Within DD-PBE0, N on O's site in amorphous InGaZnO4 (cooled at 270 K/ps) (at an O site originally bonded to Zn at 2.00 Å, Zn at 2.00 Å, In at 2.09 Å, Ga at 2.26 Å) (remark: a learned potential made the glass; not checked against measurements, and a related check on crystals missed; one site in one model; includes a lasting rearrangement of the glass) is found to have a transition level ε(-/+) measured down from the CBM of 0.83 eV and a transition level ε(-/+) measured from the VBM of 2.42 eV.